With LAK on r²SCAN geometries, we obtain for a Ga atom (bonded to 6 O; to 5 O without the defect; 2.40 Å from the defect) at interstitial H (charge -1; as a hydroxyl; nearest metals Ga at 2.4 Å, Ga at 2.4 Å, Ga at 2.8 Å, Ga at 3.2 Å and Ga at 3.4 Å) in amorphous Ga2O3 (remark: such values missed their lab check; a learned potential made the glass; metals trap two of the electrons, and in HSE06 such forms are almost never as stable as charge +1; includes a lasting rearrangement of the glass) a ⁷¹Ga quadrupole coupling constant (C_Q) of -14.3 MHz. With r²SCAN with semicore states, we obtain for a Ga atom (bonded to 5 O at 1.86 to 2.13 Å) (the higher in coupling of 2 such) in amorphous InGaZnO_x (In/Ga/Zn molar ratio 2/2/1) (sample 5, generated by quenching, no defect introduced) (remark: such values missed their lab check; a learned potential made the glass) a ⁷¹Ga quadrupole coupling constant (C_Q) of 12.5 MHz. With HSE06 on r²SCAN geometries, we obtain for a Ga atom (bonded to 5 O at 1.85 to 2.23 Å) in amorphous InGaZnO4 of low density (5.53 g/cm³) (defect-free, quenched sample 8) (remark: such values missed their lab check; a learned potential made the glass) a ⁷¹Ga quadrupole coupling constant (C_Q) of -15.4 MHz. With DFT (r2SCAN), we obtain for a Ga atom (bonded to 4 O at 1.85 to 1.87 Å) in amorphous InGaZnO_x (In/Ga/Zn molar ratio 1/1/2) (sample 3, generated by quenching, no defect introduced) (remark: such values missed their lab check; a learned potential made the glass) a ⁷¹Ga quadrupole coupling constant (C_Q) of -7.0 MHz and a ηQ of 0.47. With r²SCAN with semicore states, we obtain for a Ga atom (bonded to 4 O at 1.81 to 1.87 Å) in amorphous indium-gallium oxide (1:5 In:Ga) (sample 1, generated by quenching, no defect introduced) (remark: such values missed their lab check; a learned potential made the glass) a ⁷¹Ga quadrupole coupling constant (C_Q) of -16.3 MHz. Calculations on a Ga atom (bonded to 4 O; 2.70 Å from the defect) at interstitial H (charge -1; as a hydroxyl; nearest metals Ga at 2.4 Å, Zn at 2.4 Å, Ga at 2.7 Å, Ga at 2.9 Å and Ga at 2.9 Å) in amorphous gallium-zinc oxide (2:1 Ga:Zn) with HSE06 on r²SCAN geometries (remark: such values missed their lab check; a learned potential made the glass; metals trap two of the electrons, and in HSE06 such forms are almost never as stable as charge +1; includes a lasting rearrangement of the glass) yield a ⁷¹Ga quadrupole coupling constant (C_Q) of -22.2 MHz. Calculations on a Ga atom (bonded to 4 O at 1.81 to 1.88 Å) (the higher in coupling of 2 such) in amorphous indium-gallium oxide (2:1 In:Ga) (sample 1, generated by quenching, no defect introduced) with LAK on r²SCAN geometries (remark: such values missed their lab check; a learned potential made the glass) yield a ⁷¹Ga quadrupole coupling constant (C_Q) of 25.7 MHz. With LAK on r²SCAN geometries, we obtain for a Ga atom (bonded to 4 O; 3.91 Å from the defect) at an O vacancy (charge +2; the missing O was bonded to 2 In and 2 Zn; nearest metals In at 2.0 Å, In at 2.2 Å, Zn at 2.7 Å, Zn at 3.2 Å and Zn at 3.7 Å) in amorphous InGaZnO_x (In/Ga/Zn molar ratio 1/3/2) (remark: such values missed their lab check; a learned potential made the glass) a ⁷¹Ga quadrupole coupling constant (C_Q) of 14.5 MHz.